{"compound": "initially unpassivated copper (111) surface with fluorine adsorbed to an areal density of 13.7 atoms/nm²", "system": "reaction F(g) → F(surface), in-plane supercell area: 0.66 nm2", "method": "r²SCAN+rVV10", "remark": "this method missed its lab check; a rebuilt layer, which a real surface needn't reach", "mean energy of reaction for building up this coverage from zero [eV]": -3.83}
{"compound": "amorphous InGaZnO4 (cooled at 270 K/ps)", "system": "O atom (bonded to 3 In and 1 Zn at 2.09 to 2.35 Å), defect-free, quenched sample 5", "method": "r²SCAN with semicore states", "remark": "such values missed their lab check; a learned potential made the glass", "NQCC C_Q for ¹⁷O [MHz]": -3.57}
{"compound": "unsupported 6-cation-layer ZrO₂ (100) slab cleaved from the antipolar Pbca phase", "system": "each surface loses 1 O per 27 Å² cell and gains 2 F per O lost, hkl referred to a 10.1 × 5.3 × 5.1 Å cell", "method": "r²SCAN+rVV10", "remark": "the same calculation in HSE06 missed its lab check; the k-mesh can miss a band edge", "mean bulk-based ionization potential (IP) of the top and bottom surfaces [eV]": 9.00}
{"compound": "wurtzite Ga₀.₇₅Sc₀.₂₅N doped with 16.7% Gd on the cation sites", "system": "zero pressure, one Ga₂₈Sc₁₂Gd₈N₄₈ SQS, single-domain state", "method": "LDA", "remark": "not checked against measurements", "e33 [C/m2]": 2.25, "e31 [C/m2]": -0.61, "e15 [C/m2]": -0.31, "e31,f [C/m2]": -2.07}
{"compound": "diamond cubic Si", "space_group": "Fd-3m", "system": "Al on Si's site next to interstitial Ni, in its lowest form at each charge", "method": "HSE", "ΔE_f (q = 0) at a hydrostatic volume change ΔV/V_0 = -1.5% [meV]": 110, "ΔE_f (q = 0) at a hydrostatic volume change ΔV/V_0 = +1.5% [meV]": -107, "E_f(ε) − E_f(0) for charge state q = 0, biaxial strain ε = -2% in the (001) plane, most favorable orientation [meV]": 119, "E_f(ε) − E_f(0) for charge state q = 0, biaxial strain ε = +2% in the (001) plane, most favorable orientation [meV]": -210, "change in defect formation energy at -1% strain under uniaxial stress along [110] for charge state 0, most favorable orientation [meV]": 0, "change in defect formation energy at +1% strain under uniaxial stress along [110] for charge state 0, most favorable orientation [meV]": -58}
{"compound": "Si₂N₂O on (001) silicon", "system": "Si atom (bonded to 1 O at 1.68 Å and 3 Si at 2.33 to 2.53 Å; 1.1 Å into the Si from the interface) in a stack", "method": "HSE", "remark": "one small model of the interface", "ground-state intrinsic atomic orbital charge q_IAO of Si [e]": 0.59}
{"compound": "hydroxylated α-Al2O3(0001), with 15.3 bridging OH per nm²", "system": "C atom (in C13H17HfO; bonded to 3 C and Hf) of the adsorbed product of the step O-H* + Hf(MeCp)2Me(OMe) → O-Hf(MeCp)2(OMe)* + CH4, coverage 0.73 per nm²", "method": "HSE06 ΔSCF on r²SCAN+rVV10 geometries", "remark": "its lab check passed, but had no case like this; the product may have lower forms", "C 1s binding energy (referenced to the vacuum level of the adsorbate-free surface, calibrated to one measured line) [eV]": 288.63}
{"compound": "4H-SiC (P63mc) with Sn on 1.56% of the Si sites (7.6×10²⁰ cm⁻³)", "system": "periodic array of neutral dopants, site beside 4 C (hexagonal), at the undoped r2SCAN lattice, site symmetry 3m, no spin-orbit coupling", "method": "r²SCAN", "remark": "not checked against measurements; another form is close in energy, and other methods may prefer it", "number of mobile carriers per dopant in the bands of the host": 0.00}
{"compound": "4H-silicon carbide", "space_group": "P6₃mc", "system": "Ge-vacancy pair (GeSi–VC), 4H polytype, charge +1, spin 1/2, on the hexagonal site of Si and the quasi-cubic site of C, about Cs symmetry, nucleus: C with 4 Si at 1.86 to 1.89 Å, 1.86 Å from the atom with the most spin, mean of 2 alike", "method": "r²SCAN on HSE06 geometries", "remark": "in a test radical the isotropic part was over 25% off the all-electron value", "isotropic ¹³C hyperfine coupling constant [MHz]": 17.7, "¹³C anisotropic hyperfine parameter b (A∥ = a + 2b) [MHz]": 2.53}
{"compound": "Co at the (11-24)[1-100] symmetric tilt grain boundary in hcp Ru", "system": "substituting for Ru, 1.55 solute atoms per nm²", "method": "r²SCAN + Landauer transport", "remark": "this method missed its lab check on pure metals' clean boundaries; what a magnetic solute adds depends strongly on the functional; the functionals differ on the solute's moment; may not be converged", "added area-specific resistance vs. the undoped boundary [fΩ m²]": 0.017, "specific resistance [fΩ m²]": 0.759, "average reflection probability R [%]": 57.2, "area-normalised Landauer conductance, G/A [×10¹⁵ S/m²]": 0.7540}
{"compound": "the reaction AlH(Me-amd)* → AlH* + Me-amd* on Al/Co-terminated CoAl(110)", "system": "Me-amd: N,N'-dimethylacetamidinate", "method": "r²SCAN+rVV10//rev-vdW-DF2", "remark": "the same calculation in rev-vdW-DF2 missed its lab check; the slab's lower magnetic state isn't used", "reaction barrier measured from the adsorbed reactant [eV]": 1.43}
{"compound": "Ge (germanium)", "space_group": "Fd3̄m", "system": "Bi substituting for Ge at the (111) coherent twin boundary, defect charge 0, associated charge carrier included, high-doping limit", "method": "r²SCAN (VASP)", "remark": "not checked against measurements", "E_seg at the site nearest the fault plane, negative for binding [eV]": -0.077}
{"compound": "hydroxylated (1̄11) face of monoclinic-phase HfO₂ bearing 2.3 terminal and 2.3 bridging OH groups per square nanometer", "system": "surface Hf atom (bonded to 6 O, and to O of the adsorbate; 1.8 Å below the adsorbate-free surface's top heavy atom; one of 2 alike) beside the adsorbed product of the step OH* + MeSO3H → O3SMe* + H2O, surface coverage 0.76 nm⁻²", "method": "r²SCAN+rVV10", "remark": "the product may have lower forms", "length of the shortest hafnium–oxygen bond [Å]": 2.06, "maximum bond distance r_max(Hf–O) [Å]": 2.25, "Hf(surface)-O(adsorbate) bond distance [Å]": 2.24}
{"compound": "H interstitial in an amorphous In-Zn mixed oxide (In:Zn = 5:1 by moles of metal)", "system": "charge -1, as a hydroxyl whose O is bonded to In at 2.14 Å, Zn at 2.46 Å, In at 2.48 Å, In at 2.52 Å, with the next O 1.64 Å from H", "method": "r²SCAN", "remark": "a learned potential made the glass; this method's wavenumbers just missed their lab check", "harmonic wavenumber of the O–H stretching mode [1/cm]": 2788, "O-H bond length [Å]": 1.012, "net charge on H by Bader partitioning [e]": 0.62}
{"compound": "amorphous Si₃N₄ with NH₂ and NH surface densities of 4.3 and 4.3 nm⁻²", "system": "etch step (*N)3Si(NH2) + HF(g) + H2O(g) → (*N)3SiF + H2O(g) + NH3(g) (HF replacing NH2, with H2O as the proton's relay), Si site, reactant r(Si-N) = 1.72, 1.75, 1.77, 1.77 Å, rupture of the 1.72 Å bond, A_cell = 1.16 nm²", "method": "r²SCAN+rVV10", "remark": "its edge-sharing tetrahedra may be unusually reactive; one patch of a glass that a learned potential made; one site of one small amorphous model; the surface is metastable, as it has a lower form", "ΔZPE of reaction (isolated reactants to isolated products) [eV]": 0.05}
{"compound": "the reaction Ti(N(CH3)2)2Cl2* + Al(N(CH3)2)2* → Al(N(CH3)2)2Cl* + Ti(N(CH3)2)2Cl* on Al-terminated Al3Ti(110)", "method": "optB88-vdW//rev-vdW-DF2", "remark": "this method puts whole depositions too far uphill", "Δ_rE for separately adsorbed species [eV]": -0.22}